crystal, case, method, remark, result
gaseous SbCl2(NHtBu)⁻, "doublet, anion of: (tert-butylamido)dichloroantimony", ωB97X-D3(BJ), -, "Hirshfeld charge q(Sb) 0.21 e; minimum Hirshfeld atomic charge q(Cl) -0.49 e; maximum Hirshfeld partial charge among the Cl atoms -0.41 e; Hirshfeld fragment charge, NH-t-Bu -0.31 e; Sb Hirshfeld spin population 0.78; Hirshfeld spin population ρ_spin of each Cl 0.04"
gaseous SbMe2(NHtBu)⁻, "doublet, anion of: (tert-butylamido)dimethylantimony", ωB97X-D3(BJ), the ion is at best metastable, "Hirshfeld charge q(Sb) 0.00 e; lowest net Hirshfeld charge of an individual CH₃ ligand -0.31 e; maximum Hirshfeld charge on a single methyl ligand -0.21 e; Hirshfeld fragment charge, NH-t-Bu -0.48 e; Sb Hirshfeld spin population 0.56; minimum Hirshfeld spin population on a single methyl ligand 0.03"